Computed values

We ran r2SCAN on HfMnB4 (No. 55) and found that its avg. Bader vol. (Hf) is 11.3 Å3, its avg. Bader vol. (Mn) is 8.9 Å3 and its avg. Bader vol. (B) is 8.1 Å3.